EuRhSi (space group Pnma) by PBE+U → net magnetic moment 2.38 μB/atom
PtSSe (space group P3̄m1), P-3m1 order with 25% unlike pairs by PBE+D3(BJ) → lattice constant a 3.674 Å, lattice constant c 9.503 Å, density 9.152 g/cm³, mean distance to the nearest neighbour 2.450 Å
BiNbBr₈ (space group C2/m) by HSE03 → computed smallest direct gap 0.680 eV
Ba₂Hf₂Se₃Te₃ (space group P6̄m2), at 1 GPa by DFT (PBE) → change in volume -2.989 %
YGaN₂ (space group P4/mmm) by PET-MAD-S 1.6 (machine-learned potential) → lowest optical phonon at the zone centre (negative if imaginary) -244.8 cm⁻¹
PbSnSeTe (space group P4/mmm), +3% biaxial strain in the (001) plane by DFT (PBEsol) → computed band gap 0.00 eV
In₂GaSb₃ (space group I4̄m2) by PET-OMat-S+D3(BJ) (machine-learned potential) → formation energy -0.04 eV/atom
NbTiCSi (space group P4/mmm), at 3 GPa by PET-MAD-S 1.6 (machine-learned potential) → volume 13.4 Å³/atom
Ga₄P₂AsSb (space group Pm) by DFT (PBE) (remark: doubtful) → shear modulus (Hill average) 38.39 GPa, Young's modulus (Hill average) 95.22 GPa, Poisson's ratio (Hill average) 0.240, Vickers hardness (empirical estimate) 5.797 GPa, longitudinal speed of sound in a polycrystal 4.893 km/s, transverse speed of sound in a polycrystal 2.861 km/s
Tl₃BiCl₆ (space group Fm3̄m) by DFT (LDA) → formation energy -0.97 eV/atom
Ti₂NbN₃ (space group P3̄m1), on the lattice of Zr2NbN3 by DFT (PBE) → density of states within about 0.2 eV of the Fermi level 0.563 states/eV per atom
Sr₆CN₂S (space group P4/mmm) by r²SCAN0 → computed band gap 1.41 eV